| crystal | system | functional | remark | net growth per cycle (GPC) of Mo at 100 °C [atoms/nm²] |
|---|---|---|---|---|
| thermal ALD of molybdenum films on Mo(321) from MoCl4, with SiH4 as the second reactant | doses: 10 Pa for 2 s then 100 Pa for 10 s, with 5 s purges | a mean-field microkinetic model on optB88-vdW//rev-vdW-DF2 (worse than guessing on published processes) | this model missed its lab check; every site acts as a step edge in the model; some by-products' volatility is assumed; self-limited growth, with solid Mo5Si3 favoured | 9.0 |